DFT results

When the gas-phase reaction GeH3(OiPr) → GeH3(OH) + propene is calculated with ωB97M(2)//PBE0-D3(BJ) (remark: not checked against measurements), the activation enthalpy at 298 K (one step) is 255.9 kJ/mol.
We ran r2SCAN-D4//PBE0-D3(BJ) on the gas-phase reaction Hf(NEt2)(OMe)3 → HfH(OMe)3 + EtN=CHMe (remark: not checked against measurements; the saddle lies below the separated products) and found that its activation enthalpy at 298 K (one step) is 149.5 kJ/mol.
We ran r2SCAN-D4//PBE0-D3(BJ) on the gas-phase reaction Zn(C2H5)Cl → ZnHCl + C2H4 (remark: the same calculation in ωB97M-V missed its lab check on main-group barriers) and found that its activation enthalpy at 298 K (one step) is 204.0 kJ/mol.
When the gas-phase reaction MoCl5 + cyclo[NHSiH2NHSiH2] → Mo(NHSiH2NHSiH2Cl)Cl4 (second reactant: a molecular model of a silazane ring of two Si; surface modeled: silicon nitride) is calculated with r2SCAN-D4//ωB97X-D3(BJ) (remark: not checked against measurements; a structure keeps a stray imaginary mode), the activation enthalpy at 298 K (from separated reactants, doublet path) is -49.5 kJ/mol.
We ran PBE0-D3(BJ)//ωB97X-D3(BJ) on the gas-phase reaction RuO4 + SiF(OSiH3)3 → RuO3(OSi(OSiH3)3)F (second reactant: a molecular model of a fluoride; surface modeled: silica) (remark: not checked against measurements; the saddle lies below the product; a lower saddle may exist) and found that its activation enthalpy at 298 K (from separated reactants, singlet path) is 132.7 kJ/mol.
We ran PBE0-D3(BJ)//ωB97X-D3(BJ) on the ligand-exchange reaction SiCl(CH3)3(g) + SiH3N(CH3)2(g) → SiCl(CH3)2(N(CH3)2)(g) + SiH3CH3(g) (remark: not checked against measurements) and found that its activation enthalpy at 298 K (from separated reactants, singlet path) is 166.8 kJ/mol.
We ran CCSD(T)//PBE0-D3(BJ) on the gas-phase reaction In(OEt)3 + H2S → In(OEt)2(SH) + EtOH (remark: not checked against measurements; the reactants first form a complex; the barrier from the reactants' complex may be much higher) and found that its activation enthalpy at 298 K (one step, from separated reactants) is -40.6 kJ/mol.
When the gas-phase reaction MoI4 + H2 → MoHI3 + HI is calculated with CCSD(T)//PBE0-D3(BJ) (remark: not checked against measurements; oxidative addition wasn't searched), the activation enthalpy at 298 K (one step, from separated reactants) is 125.2 kJ/mol.
We ran CCSD(T)//PBE0-D3(BJ) on the gas-phase reaction ZrCl3(NEt2) → ZrCl3(NHEt) + C2H4 (remark: not checked against measurements) and found that its activation enthalpy at 298 K (one step) is 304.4 kJ/mol.
We ran PBE0-D3(BJ)//ωB97X-D3(BJ) on the gas-phase reaction Hf(CH3)2Cp2 + cyclo[OSiH2OSiH2] → Hf(OSiH2OSiH2(cyclo[CHCHCHCHCH]))(CH3)2Cp (second reactant: a molecular model of a siloxane ring of two Si; surface modeled: silica) (remark: not checked against measurements) and found that its activation enthalpy at 298 K (from separated reactants, singlet path) is 60.1 kJ/mol.
We ran ωB97M(2)//PBE0-D3(BJ) on the gas-phase reaction Zr(CH3O)(MeCp)2(CH3) → Zr(HCHO)(MeCp)2 + CH4 (remark: the same calculation in ωB97M-V missed its lab check on main-group barriers) and found that its activation enthalpy at 298 K (one step) is 138.8 kJ/mol.
When the gas-phase reaction HF + Si(NH2)4 → NH3 + SiF(NH2)3 (second reactant: a molecular model of an amino group; surface modeled: silicon nitride) is calculated with r2SCAN-D4//ωB97X-D3(BJ) (remark: not checked against measurements; part of the path wasn't followed, so the barrier may be higher), the activation enthalpy at 298 K (from separated reactants, singlet path) is -11.2 kJ/mol.
When the gas-phase reaction CH3CH2SH + cyclo[OSiH2OSiH2] → CH3CH2SSiH2OSiH2OH (second reactant: a molecular model of a siloxane ring of two Si; surface modeled: silica) is calculated with CCSD(T)//ωB97X-D3(BJ) (remark: not checked against measurements), the activation enthalpy at 298 K (from separated reactants, singlet path) is 86.2 kJ/mol.
When the gas-phase reaction GaCl2(O2CH) → GaHCl2 + CO2 is calculated with ωB97M-V//PBE0-D3(BJ) (remark: not checked against measurements), the activation enthalpy at 298 K (one step) is 163.8 kJ/mol, the Gibbs energy of activation at 298 K and 1 bar (one step) is 162 kJ/mol, the Gibbs energy of activation at 500 K and 1 bar (one step) is 161 kJ/mol and the Gibbs energy of activation at 700 K and 1 bar (one step) is 160 kJ/mol.
We ran r2SCAN-D4//ωB97X-D3(BJ) on the gas-phase reaction SiCl3(CH2CH2CH3) + SiH(OSiH3)3 → Si(OSiH3)3(SiCl2(CH2CH2CH3)) + HCl (second reactant: a molecular model of a hydride; surface modeled: silica) (remark: not checked against measurements) and found that its activation enthalpy at 298 K (from separated reactants, singlet path) is 213.9 kJ/mol.
When the gas-phase reaction Zr(NiPr2)(OMe)3 → ZrH(OMe)3 + iPrN=CMe2 is calculated with ωB97M-V//PBE0-D3(BJ) (remark: not checked against measurements; the saddle lies below the separated products), the activation enthalpy at 298 K (one step) is 149.1 kJ/mol, the Gibbs energy of activation at 298 K and 1 bar (one step) is 158 kJ/mol, the Gibbs energy of activation at 500 K and 1 bar (one step) is 162 kJ/mol and the Gibbs energy of activation at 700 K and 1 bar (one step) is 165 kJ/mol.
We ran r2SCAN-D4//ωB97X-D3(BJ) on the gas-phase reaction of RhCl(CO) with NH3 giving the oxidative-addition product RhH(NH2)Cl(CO) (remark: the same calculation in ωB97M-V missed its lab check on activation energies) and found that its activation enthalpy at 298 K (from separated reactants, triplet path) is 81.8 kJ/mol.
We ran ωB97M-V//PBE0-D3(BJ) in PySCF on the gas-phase reaction InH2(OMe) → InH3 + HCHO (remark: not checked against measurements) and found that its activation enthalpy at 298 K (one step) is 120.8 kJ/mol.
We ran PBE0-D3(BJ) on the gas-phase reaction Mo(OMe)4 → MoH(OMe)3 + HCHO (remark: not checked against measurements; the saddle lies below the separated products; a ground state's spin is unsure; the products need a change of spin) and found that its activation enthalpy at 298 K (one step) is 80.2 kJ/mol and its activation entropy at 298 K and 1 bar (one step) is -29 J/(mol K).
We ran ωB97M-V//ωB97X-D3(BJ) on the gas-phase protolysis Cu(acac)2 + HCOOH → Cu(HCOO)(acac) + Hacac (Hacac: acetylacetone (enol), acac: acetylacetonate) (remark: this method missed its lab check on activation energies; the saddle lies below the separated products) and found that its activation enthalpy at 298 K (from separated reactants, doublet path) is -4.6 kJ/mol.
When the gas-phase reaction V(NEt2)4 + H2O → V(NEt2)3(OH) + HNEt2 is calculated with r2SCAN-D4//PBE0-D3(BJ) (remark: not checked against measurements; the barrier from the reactants' complex may be much higher), the activation enthalpy at 298 K (one step, from separated reactants) is 17.2 kJ/mol.
We ran PW6B95-D3(BJ)//ωB97X-D3(BJ) on the gas-phase ligand-exchange reaction AlH(CH3)2 + SiH2Cl2 → AlH2(CH3) + SiHCl2CH3 (remark: not checked against measurements) and found that its activation enthalpy at 298 K (from separated reactants, singlet path) is 55.6 kJ/mol.
We ran ωB97M-V//PBE0-D3(BJ) on the gas-phase reaction BCl2(NEt2) → BHCl2 + EtN=CHMe (remark: not checked against measurements) and found that its activation enthalpy at 298 K (one step) is 243.1 kJ/mol, its Gibbs energy of activation at 298 K and 1 bar (one step) is 244 kJ/mol, its Gibbs energy of activation at 500 K and 1 bar (one step) is 243 kJ/mol and its Gibbs energy of activation at 700 K and 1 bar (one step) is 242 kJ/mol.
When the gas-phase abstraction SiCl4 + CH3 → SiCl3 + CH3Cl is calculated with PBE0-D3(BJ)//ωB97X-D3(BJ) (remark: the same calculation in ωB97M-V missed its lab check on activation energies), the activation enthalpy at 298 K (from separated reactants, doublet path) is 109.0 kJ/mol.
We ran ωB97M-V//ωB97X-D3(BJ) on the reaction of SiH2Cl2 with H2O2 to form SiHCl2OOH and H2 in the gas phase (remark: this method missed its lab check on activation energies) and found that its activation enthalpy at 298 K (from separated reactants, singlet path) is 128.6 kJ/mol.
When the gas-phase reaction Al(iPr)3 + H2O → Al(iPr)2(OH) + C3H8 is calculated with ωB97M(2)//PBE0-D3(BJ) (remark: not checked against measurements; the reactants first form a complex; the barrier from the reactants' complex may be much higher), the activation enthalpy at 298 K (one step, from separated reactants) is -17.5 kJ/mol.
We ran ωB97M-V//PBE0-D3(BJ) on the gas-phase reaction Si3H8 + NH3 → SiH(SiH3)2(NH2) + H2 (remark: not checked against measurements; the barrier from the reactants' complex may be much higher) and found that its activation enthalpy at 298 K (one step, from separated reactants) is 151.6 kJ/mol, its Gibbs energy of activation at 298 K and 1 bar (one step, from separated reactants) is 198 kJ/mol, its Gibbs energy of activation at 500 K and 1 bar (one step, from separated reactants) is 229 kJ/mol and its Gibbs energy of activation at 700 K and 1 bar (one step, from separated reactants) is 260 kJ/mol.
When the vapor-phase reaction of the amidinate Rh(Me-amd)(CO) with H2O yielding RhH(Me-amd)(OH)(CO) (Me-amd: N,N'-dimethylacetamidinate) is calculated with PBE0-D3(BJ)//ωB97X-D3(BJ) (remark: the same calculation in ωB97M-V missed its lab check on activation energies), the activation enthalpy at 298 K (from separated reactants, singlet path) is 13.2 kJ/mol.
We ran ωB97M-V//ωB97X-D3(BJ) on the gas-phase ligand exchange SiH2Cl2 + AlI3 → SiH2ClI + AlClI2 (remark: not checked against measurements) and found that its activation enthalpy at 298 K (from separated reactants, singlet path) is 41.9 kJ/mol.
We ran ωB97M-V//PBE0-D3(BJ) on the gas-phase reaction In(OMe)3 → InH(OMe)2 + HCHO (remark: not checked against measurements) and found that its activation enthalpy at 298 K (one step) is 133.0 kJ/mol, its Gibbs energy of activation at 298 K and 1 bar (one step) is 137 kJ/mol, its Gibbs energy of activation at 500 K and 1 bar (one step) is 138 kJ/mol and its Gibbs energy of activation at 700 K and 1 bar (one step) is 139 kJ/mol.
When the gas-phase abstraction reaction of TaF5 with SiH3 to give TaF4 and SiH3F is calculated with PW6B95-D3(BJ)//ωB97X-D3(BJ) (remark: the same calculation in ωB97M-V missed its lab check on activation energies; strong spin-orbit coupling is left out), the activation enthalpy at 298 K (from separated reactants, doublet path) is -1.5 kJ/mol.
When the reaction of NbBr5 with HCOOH to form Nb(HCOO)Br4 and HBr in the gas phase is calculated with ωB97M-V//ωB97X-D3(BJ) (remark: this method missed its lab check on activation energies), the activation enthalpy at 298 K (from separated reactants, singlet path) is -2.9 kJ/mol.